DFT results

| Compound | Space group | Case | Functional | Remark | Isotropic hyperfine parameter a(⁶⁹Ga) [MHz] | Axial hyperfine coupling constant b of ⁶⁹Ga (with A∥ = a + 2b) [MHz] |
|---|---|---|---|---|---|---|
| hexagonal gallium(III) nitride | - | Hg_Ga, charge +1, spin 1, about Cs symmetry, nucleus: Ga with 4 N at 1.93 to 1.94 Å, 1.94 Å from the atom with the most spin, mean of 2 alike | DD-PBE0 on HSE06 geometries | the isotropic part lacks core polarization | -42.1 | 0.79 |
| beta-gallia | C2/m | Ti_Ga-Ge_Ga pair, charge +1, spin 1/2, on the Ga site with 4 O at a mean 1.84 Å and the Ga site with 6 O at a mean 2.00 Å, about C1 symmetry, nucleus: Ga with 4 O at 1.82 to 1.88 Å, 3.32 Å from the atom with the most spin | r²SCAN on HSE06 geometries | rough, as it's sensitive to the k-mesh; the isotropic part lacks core polarization; in a test radical the isotropic part was over 25% off the all-electron value | 58.9 | 1.27 |